Simulation summary

| Formula | Symmetry | Case | Functional | Remark | E_f [eV] |
|---|---|---|---|---|---|
| monoclinic Al6NAsSb4 | C2 | neutral nitrogen interstitial, 36-site supercell, all Δμ = 0 relative to the elemental phases | r²SCAN | doubtful | -0.64 |
| monoclinic In4TeSe2S | Pm | neutral indium antisite on the tellurium site (site 1 of 2), 32-site supercell, all Δμ = 0 relative to the elemental phases | r2SCAN+D3(BJ)-ATM | - | 2.36 |
| monoclinic Sn4S3Se3Te2 | Pm | neutral tin antisite on the tellurium site (site 2 of 2), 24-site supercell, all Δμ = 0 relative to the elemental phases | r2SCAN+D3(BJ) | doubtful: a reported test of magnetic order or of stability may not show what is said of it | 0.47 |
| Ca2MgPt7P3 | I-4m2 | neutral Ca vacancy, 26-atom cell, from the pure elements | GGA-PBEsol | - | 3.83 |
| orthorhombic Ba3AuGa | Fmmm | neutral vacant barium site (4-fold site), 30-site supercell, all Δμ = 0 relative to the elemental phases | rev-vdW-DF2 | - | 1.28 |
| tetragonal Sr2Zn7Al | P-4m2 | neutral aluminum interstitial, 30-site supercell, all Δμ = 0 relative to the elemental phases | GGA-PBEsol | doubtful: it relaxed to a cell whose proportions differ from the given one's by over 8% | 1.10 |
| Ni5Si3 | P63/mcm | neutral Ni vacancy (5-fold site), 32-atom cell, Ni-rich | BEEF-vdW | doubtful: it includes the strain energy of another functional's geometry | 1.14 |
| Ta2Nb4CN5 | C2/m | neutral C-on-N antisite (next to 5 Nb and 1 Ta), 36-atom cell, from the pure elements | r²SCAN | - | 1.31 |
| monoclinic InAl7P4As4 | Pm | neutral arsenic antisite on the aluminum site (site 7 of 7), 32-site supercell, all Δμ = 0 relative to the elemental phases | GGA-PBEsol | - | 2.23 |
| orthorhombic copper germanium telluride (Cu2GeTe3) | Fdd2 | neutral vacant germanium site, 24-site supercell, all Δμ = 0 relative to the elemental phases | r²SCAN | - | 1.03 |
| tetragonal SrAu2ZnSn | I-4m2 | neutral tin antisite on the gold site, 25-site supercell, all Δμ = 0 relative to the elemental phases | r²SCAN | - | 0.43 |
| rhombohedral Hf3Ti2C2N3 | R-3m | neutral vacant nitrogen site (next to 6 Hf), 40-site supercell, all Δμ = 0 relative to the elemental phases | r2SCAN+SOC | doubtful: it includes the strain energy of another functional's geometry | 3.49 |
| tetragonal MgSc2Ru4Al | P4/mmm | neutral scandium antisite on the magnesium site, 32-site supercell, all Δμ = 0 relative to the elemental phases | PET-OMAD-S (machine-learned potential) | - | -1.58 |
| trigonal Bi2InSb3Te9 | P3m1 | neutral vacant tellurium site (site 4 of 9), 45-site supercell, all Δμ = 0 relative to the elemental phases | SevenNet-0+D3(BJ) (machine-learned potential) | - | 1.25 |
| ZrTiCu2Si4 | P4mm | neutral Zr vacancy, 32-atom cell, from the pure elements | PET-OMAD-S (machine-learned potential) | - | 4.39 |
| Ac2SiBr2 | - | neutral Br vacancy in a sheet, 35-atom cell, from the pure elements | PET-OMat-S (machine-learned potential) | - | 3.24 |
| orthorhombic Co5Cu3 | Fmm2 | neutral cobalt antisite on the copper site (site 2 of 2), supercell size: 32 atoms, chemical potential limit: Co-rich | PET-OMat-S (machine-learned potential) | - | 0.06 |
| tetragonal Ta2TiC2Si | I4mm | neutral vacant silicon site, 30-site supercell, all Δμ = 0 relative to the elemental phases | r2SCAN+SOC | - | 1.38 |
| monazite-type calcium sulfate | - | neutral oxygen interstitial, 24-site supercell, all Δμ = 0 relative to the elemental phases | DFT-LDA | doubtful: it includes the strain energy of another functional's geometry | 1.91 |
| trigonal Sn3PtS4Se4 | P3m1 | neutral vacant platinum site, 48-site supercell, all Δμ = 0 relative to the elemental phases | PET-OMat-S (machine-learned potential) | doubtful: it includes the strain energy of another functional's geometry | 4.31 |
| triclinic Na2B2Se7 | P-1 | neutral vacant boron site, 44-site supercell, all Δμ = 0 relative to the elemental phases | DFT-LDA | doubtful: it includes the strain energy of another functional's geometry | 1.93 |
| monoclinic YSc2Ga3N6 | C2/m | neutral vacant nitrogen site (site 2 of 2), 36-site supercell, all Δμ = 0 relative to the elemental phases | DFT-LDA | doubtful: it includes the strain energy of another functional's geometry | 3.65 |
| rhombohedral K4PbF6 | R-3c | neutral copper interstitial defect, 44-site supercell, all Δμ = 0 relative to the elemental phases | HSE | doubtful: it includes the strain energy of another functional's geometry | 2.33 |
| tetragonal YTiIr2Al | I-4m2 | neutral vacant iridium site, 25-site supercell, all Δμ = 0 relative to the elemental phases | rVV10+SOC | - | 2.96 |
| tetragonal BaMg6Ag2 | P4/mmm | neutral vacant silver site, 36-site supercell, all Δμ = 0 relative to the elemental phases | SevenNet-0 (machine-learned potential) | - | 0.72 |
| tetragonal TaCuGe2 | P4/nmm | neutral boron interstitial defect, 32-site supercell, all Δμ = 0 relative to the elemental phases | HSE | doubtful: it includes the strain energy of another functional's geometry | 2.39 |
| HfSn2SiO8 | Immm | neutral Li interstitial, 24-atom cell, from the pure elements | GGA-PBEsol | - | 2.62 |
| triclinic BiInTe3 | P-1 | neutral vacant bismuth site, 30-site supercell, all Δμ = 0 relative to the elemental phases | DFT-LDA | - | 1.03 |
| monoclinic MgCd2Zn3Te6 | Pm | neutral vacant tellurium site (site 4 of 6), 24-site supercell, all Δμ = 0 relative to the elemental phases | optB88-vdW | doubtful: it includes the strain energy of another functional's geometry | 2.29 |
| cubic ZrNbAl4 | F-43m | neutral vacant niobium site, 24-site supercell, all Δμ = 0 relative to the elemental phases | r²SCAN | - | 2.91 |
| tetragonal In2Al3PAs4 | I-4m2 | neutral indium antisite on the aluminum site (next to 4 As), 30-site supercell, all Δμ = 0 relative to the elemental phases | GGA-PBEsol | - | 0.55 |
| tetragonal Ni4AuGa3 | P4/mmm | neutral gold antisite on the gallium site (site 1 of 3), 32-site supercell, all Δμ = 0 relative to the elemental phases | GGA-PBEsol | - | 0.93 |